Computed values

| Formula | System | Theory | Remark | Result |
|---|---|---|---|---|
| α-cristobalite SiO2(101) with 4.9 single silanols per nm² | N atom (in a molecule with no bond to the surface; bonded to 2 H and Si; accepting an H bond from O, donating an H bond to O) of intact adsorbed SiMe3(NH2), coverage 0.61 per nm² | PBEsol ΔSCF on r2SCAN+rVV10 geometries | not checked against measurements | core-level N 1s binding-energy shift (relative to N bonded to 2 H and Si in gaseous SiMe3(NH2)) 0.25 eV |
| clean m-HfO₂(1̄11) | N atom (in C2H6N; bonded to 2 C, and to Hf of the surface; N-C 1.45 to 1.46 Å, N-surface Hf 2.14 Å) of the adsorbed product of the step Hf(NMe2)3* → Hf(NMe2)2* + NMe2* (earlier: Hf(NMe2)4 dissociates at its bond to NMe2), coverage = 0.76/nm2 | HSE06 ΔSCF on r2SCAN+rVV10 geometries | not checked against measurements; the product may have lower forms | core-level shift (CLS) of N 1s referenced to the N atom with 2 C and one Hf as nearest neighbors in an isolated Hf(NMe2)4 molecule -0.84 eV |